| Compound | Space group | Case | Method | Computed bandgap energy [eV] |
|---|---|---|---|---|
| Y4CNS2 | P2/m | +1.6% biaxial strain in the (001) plane, other dimensions held | DFT-HSE06 | 0.00 |